Computed values

pristine Rh(111), surface Rh atom (bonded to 9 Rh, and to 2 Si of the adsorbate; 0.2 Å above the adsorbate-free surface's top heavy atom) beside reacted Si2Cl6 (split into 2 × Cl2Si (on Rh) and 2 × Cl (on Rh)), surface coverage 1.01 nm⁻² / r2SCAN+rVV10 (remark: other products may be lower) / shortest Rh–Rh bond 2.70 angstrom / maximum bond distance r_max(Rh–Rh) 2.83 angstrom / Rh–Si(ads) bond length 2.28 angstrom